We ran G₀W₀@r2SCAN + r2SCAN+rVV10 relaxation energies on interstitial C in cristobalite-like GeSe2 (I-42d) (remark: a lower state may be missing; a charge may not be stable; not converged with the cell's size; not checked against measurements) and found that its trap level Et − Ev (+/0) is 0.55 eV and its trap level Et − Ev (-/2-) is 2.37 eV. We ran dielectric-dependent range-separated hybrid r2SCAN on N on Se's site in free-standing monolayer 2H-WSe2 (remark: a charge is only barely stable; such values missed their lab check) and found that its trap level Et − Ev (+/0) is 0.09 eV, its trap depth Ec − Et (+/0) is 2.48 eV and its defect level ε(+1/0) with respect to the vacuum level is -5.67 eV. We ran G₀W₀@r2SCAN + r2SCAN+rVV10 relaxation energies on a Rh dopant on a B site (Rh_B) in h-BN (remark: less sure for a partly filled d or f shell; a charge may not be stable; an unsure finite-size correction; the host's gap may be too narrow; not converged with the cell's size; not checked against measurements) and found that its trap level Et − Ev (2+/+) is 0.07 eV and its trap level Et − Ev (2-/3-) is 5.73 eV. We ran r2SCAN+rVV10 on N substituting for Se in free-standing monolayer 1T-PtSe2 (remark: such values missed their lab check) and found that its trap level Et − Ev (+/0) is -0.30 eV, its trap depth Ec − Et (+/0) is 1.87 eV, its defect level ε(+1/0) with respect to the vacuum level is -6.25 eV, its trap level Et − Ev (0/-) is 1.59 eV, its trap depth Ec − Et (0/-) is -0.02 eV and its defect level ε(0/-1) with respect to the vacuum level is -4.36 eV. We ran r2SCAN with HSE06 band edges on Si at an interstitial site (Si_i) in hexagonal La2O3 (P-3m1) (remark: r2SCAN misplaces the host's 4f levels; a lower state may be missing; an unsure finite-size correction; the host's gap may be too narrow) and found that its trap level Et − Ev (4+/2+) is 3.35 eV and its trap depth Ec − Et (4+/2+) is 1.94 eV. When a La dopant on a Zr site (La_Zr) in monoclinic ZrO2 (P21/c) is calculated with DD-RSH-CAM (remark: less sure for a partly filled d or f shell; this method missed its lab check), the trap level Et − Ev (+/-) is 1.62 eV and the trap depth Ec − Et (+/-) is 4.67 eV. When C adatom on free-standing monolayer InSe is calculated with r2SCAN+rVV10 (remark: the same atoms are lower as another defect; such values missed their lab check), the trap level Et − Ev (0/-) is 1.67 eV, the trap depth Ec − Et (0/-) is 0.41 eV and the defect level ε(0/-1) with respect to the vacuum level is -4.60 eV. When a P dopant on a Si site (P_Si) in beta-Si3N4 is calculated with G₀W₀@r2SCAN + r2SCAN relaxation energies (remark: the host's gap may be too narrow; not converged with the cell's size; not checked against measurements), the trap level Et − Ev (+/-) is 4.36 eV. When a S dopant on an O site (S_O) in cassiterite (SnO2) is calculated with r2SCAN with HSE06 band edges (remark: an unsure finite-size correction; the host's gap may be too narrow), the trap level Et − Ev (6+/4+) is 0.94 eV, the trap depth Ec − Et (6+/4+) is 1.91 eV, the trap level Et − Ev (4+/0) is 1.27 eV and the trap depth Ec − Et (4+/0) is 1.58 eV. We ran HISS on a Ru dopant on a Ga site (Ru_Ga) in zinc-blende GaP (total magnetization (μB): 0 for q = +1, 1 for q = 0) (remark: this method missed its lab check) and found that its trap level Et − Ev (+/0) is 0.88 eV and its trap depth Ec − Et (+/0) is 1.66 eV. We ran DD-r2SCAN on a N monovacancy (V_N) in wurtzite AlN (total magnetization (μB): 0 for q = -1, 1 for q = -2) (remark: the spin is unsure) and found that its trap level Et − Ev (-/2-) is 5.77 eV and its trap depth Ec − Et (-/2-) is 0.88 eV. When a Ti dopant on a B site (Ti_B) in zinc-blende BP (F-43m) is calculated with DD-RSH-CAM (remark: less sure for a partly filled d or f shell; this method missed its lab check), the trap level Et − Ev (+/0) is 1.18 eV and the trap depth Ec − Et (+/0) is 0.77 eV. When a H–vacancy defect pair (H_i–V_Hf) in zircon-type HfSiO4 (lowest-energy configuration for each charge state) is calculated with DD-r2SCAN (remark: not checked against measurements), the trap level Et − Ev (-/3-) is 2.56 eV, the pressure coefficient of the energy separation from the VBM up to the (-1/-3) level is 15 meV/GPa and the rate of change with pressure of EC − ET for the (-1/-3) level is 9 meV/GPa. We ran G₀W₀@r2SCAN + r2SCAN relaxation energies on a Ta dopant on an Al site (Ta_Al) in rhombohedral AlF3 (remark: spin-orbit coupling matters here, and is left out; less sure for a partly filled d or f shell; an unsure finite-size correction; the host's gap may be too narrow; not converged with the cell's size; not checked against measurements) and found that its trap level Et − Ev (2+/+) is 6.33 eV. We ran r2SCAN with HSE06 band edges + a polaron self-interaction correction on a Na dopant on a Cd site (Na_Cd) in zinc-blende CdS (F-43m) (remark: may be too deep; a charge may not be stable; this method missed its lab check) and found that its trap level Et − Ev (0/-) is 0.41 eV and its trap depth Ec − Et (0/-) is 1.70 eV. Experiment gives CdS (P63mc) a defect level above the valence band of 169 meV, or 0.169 eV (for Na, acceptor, Cd site) and a defect level above the valence band of 169 meV (for Na, acceptor, cation site). When Mo-substitutional Mn in freestanding ML 2H-MoSe2 is calculated with rev-vdW-DF2 (remark: such values missed their lab check), the trap level Et − Ev (-/2-) is 2.19 eV, the trap depth Ec − Et (-/2-) is -0.70 eV and the defect level ε(-1/-2) with respect to the vacuum level is -3.34 eV. When a Cu dopant on a Hf site (Cu_Hf) in monoclinic HfO2 (P21/c) (lowest-energy configuration for each charge state) is calculated with r²SCAN (remark: not checked against measurements), the trap level Et − Ev (2-/3-) is 3.50 eV, the pressure coefficient of the energy separation from the VBM up to the (-2/-3) level is 42 meV/GPa and the rate of change with pressure of EC − ET for the (-2/-3) level is -37 meV/GPa. When Mo at an interstitial site (Mo_i) in tetragonal TiBaO3 is calculated with HSE06 (remark: the perfect host is probably unstable at 0 K; a lower state may be missing; less sure for a partly filled d or f shell; an unsure finite-size correction; the host's gap is unsure; this method missed its lab check), the trap level Et − Ev (6+/5+) is 1.41 eV and the trap depth Ec − Et (6+/5+) is 1.95 eV. We ran dielectric-dependent range-separated hybrid r2SCAN on the S adatom on free-standing monolayer SnS (puckered) (remark: one charge is never the lowest in HSE06 (negative U); such values missed their lab check) and found that its trap level Et − Ev (-/2-) is 2.24 eV, its trap depth Ec − Et (-/2-) is 0.85 eV and its defect level ε(-1/-2) with respect to the vacuum level is -3.44 eV. When CN_S defect in free-standing single-layer 2H-WS2 is calculated with rev-vdW-DF2 (remark: such values missed their lab check), the trap level Et − Ev (+/0) is 0.50 eV, the trap depth Ec − Et (+/0) is 1.36 eV, the defect level ε(+1/0) with respect to the vacuum level is -5.43 eV, the trap level Et − Ev (0/-) is 1.65 eV, the trap depth Ec − Et (0/-) is 0.21 eV and the defect level ε(0/-1) with respect to the vacuum level is -4.28 eV. We ran r²SCAN on a C dopant on an O site (C_O) in MgO (Fm-3m) (lowest-energy configuration for each charge state) (remark: not checked against measurements) and found that its trap level Et − Ev (0/-) is 3.02 eV, its pressure coefficient of the energy separation from the VBM up to the (0/-1) level is 17 meV/GPa and its rate of change with pressure of EC − ET for the (0/-1) level is 44 meV/GPa. When Nb on Si's site in diamond cubic Si (Fd-3m) (net spin 1 μB at charge 0 and 2 μB at charge -1) is calculated with r²SCAN (remark: this method missed its lab check), the trap level Et − Ev (0/-) is 0.38 eV and the trap depth Ec − Et (0/-) is 0.39 eV. In the lab, Si (Fd-3m) shows a defect level below the conduction band of 0.28 eV (for Nb, acceptor, Nb implanted, junction space-charge techniques). We ran r2SCAN with HSE06 band edges on a W dopant on a Hf site (W_Hf) in ZrHfO4 (Cmmm) (remark: spin-orbit coupling matters here, and is left out; less sure for a partly filled d or f shell; the host's gap may be too narrow) and found that its trap level Et − Ev (2+/+) is 2.99 eV, its trap depth Ec − Et (2+/+) is 2.31 eV, its trap level Et − Ev (+/0) is 3.56 eV, its trap depth Ec − Et (+/0) is 1.73 eV, its trap level Et − Ev (0/-) is 3.98 eV and its trap depth Ec − Et (0/-) is 1.32 eV. We ran r2SCAN with HSE06 band edges on Cl at an interstitial site (Cl_i) in ZB GaAs (remark: a lower state may be missing; spin-orbit coupling matters here, and is left out) and found that its trap level Et − Ev (+/-) is 0.97 eV and its trap depth Ec − Et (+/-) is 0.39 eV. When a P dopant on an O site (P_O) in ZnGaInO4 (P2/m) (ordered cations, ground-state configuration in each charge state) is calculated with HSE06 (remark: its two charges lie on unlike sites or axes; not checked against measurements), the trap level Et − Ev (+/-) is 2.58 eV, the pressure coefficient of the energy separation from the VBM up to the (+1/-1) level is -10 meV/GPa and the rate of change with pressure of EC − ET for the (+1/-1) level is 33 meV/GPa. When a B dopant on an Y site (B_Y) in yttrium aluminum garnet (Al5Y3O12) is calculated with HSE06 (remark: the host's gap may be too narrow), the trap level Et − Ev (+/0) is 1.05 eV and the trap depth Ec − Et (+/0) is 5.24 eV. When Cl at an interstitial site (Cl_i) in zinc-blende AlP (F-43m) is calculated with G₀W₀@r2SCAN + r2SCAN relaxation energies (remark: a lower state may be missing; not converged with the cell's size; not checked against measurements), the trap level Et − Ev (+/-) is 1.65 eV. When Na at an interstitial site (Na_i) in cubic AlSb is calculated with HSE06 + a hydrogenic model with r2SCAN's band mass (remark: a lower state may be missing; spin-orbit coupling matters here, and is left out; this method missed its lab check), the trap level Et − Ev (+/0) is 1.72 eV and the trap depth Ec − Et (+/0) is 0.03 eV. When Be on Si's site in 3C-SiC (F-43m) (in its lowest form at each charge) is calculated with HSE06 (remark: the spin is unsure; not checked against measurements), the trap level Et − Ev (0/-) is 0.45 eV, the pressure coefficient of the energy separation from the VBM up to the (0/-1) level is 1 meV/GPa and the rate of change with pressure of EC − ET for the (0/-1) level is -3 meV/GPa. In the lab, SiC (6H, P63mc) shows a defect level above the valence band of 0.42 eV (for Be, acceptor, shallow Be centres, Be on Si site). We ran DD-RSH-CAM on P at an interstitial site (P_i) in TiZrPb2O6 (R3m) (remark: a lower state may be missing; an unsure finite-size correction; this method missed its lab check) and found that its trap level Et − Ev (5+/3+) is 2.29 eV and its trap depth Ec − Et (5+/3+) is 2.10 eV. When a Mn dopant on a Ga site (Mn_Ga) in monoclinic Ga2O3 (Ga site surrounded by 6 O atoms averaging 2.00 Å away, m_tot(q = +1) = 3 μB, m_tot(q = 0) = 4 μB) is calculated with HISS (remark: this method missed its lab check), the trap level Et − Ev (+/0) is 2.30 eV and the trap depth Ec − Et (+/0) is 3.10 eV. We ran HSE06 on r2SCAN geometries on Ni_i in amorphous Al2O3 (most stable site in each amorphous cell, cell-averaged) (remark: not checked against measurements; a learned potential made the glass) and found that its trap level Et − Ev (2+/+) is 2.88 eV, its trap level Et − Ev (+/0) is 4.33 eV and its trap level Et − Ev (0/-) is 4.70 eV.